{"compound": "CrNbLiB6", "space_group": "P63/mmc", "method": "r2SCAN", "ρ_calc [g/cm^3]": 4.82, "ΔE vs. competing phases [meV atom⁻¹]": 10, "cohesive energy (E_coh) [eV atom⁻¹]": 5.90, "DOS at E_F [per eV per atom]": 0.09}
{"compound": "Hf2GeO2", "space_group": "P-1", "method": "r2SCAN", "ρ_calc [g/cm^3]": 10.70, "ΔE vs. competing phases [meV atom⁻¹]": 76, "cohesive energy (E_coh) [eV atom⁻¹]": 6.94, "DOS at E_F [per eV per atom]": 0.14}
{"compound": "Zr3HfC2", "space_group": "P-3m1", "method": "r2SCAN", "ρ_calc [g/cm^3]": 7.69, "ΔE vs. competing phases [meV atom⁻¹]": 53, "cohesive energy (E_coh) [eV atom⁻¹]": 7.14, "DOS at E_F [per eV per atom]": 0.55}
{"compound": "PdSc2Ge", "space_group": "P21/m", "method": "r2SCAN", "ρ_calc [g/cm^3]": 5.82, "ΔE vs. competing phases [meV atom⁻¹]": 13, "DOS at E_F [per eV per atom]": 0.18}
{"compound": "Ta2Cr4SiC4P", "space_group": "Pmma", "method": "r2SCAN", "ρ_calc [g/cm^3]": 8.33, "ΔE vs. competing phases [meV atom⁻¹]": 70, "cohesive energy (E_coh) [eV atom⁻¹]": 6.01, "DOS at E_F [per eV per atom]": 0.48}
{"compound": "PtSbPS4", "space_group": "P21/m", "method": "r2SCAN+rVV10", "ρ_calc [g/cm^3]": 5.31, "cohesive energy (E_coh) [eV atom⁻¹]": 3.85}
{"compound": "NbSeO4", "space_group": "P1", "method": "r2SCAN+rVV10", "ρ_calc [g/cm^3]": 4.32, "ΔE vs. competing phases [meV atom⁻¹]": 51, "cohesive energy (E_coh) [eV atom⁻¹]": 5.43}
{"compound": "Co2BiYSe5", "space_group": "P21/m", "method": "r2SCAN+rVV10", "ρ_calc [g/cm^3]": 6.19, "ΔE vs. competing phases [meV atom⁻¹]": 58, "cohesive energy (E_coh) [eV atom⁻¹]": 4.18}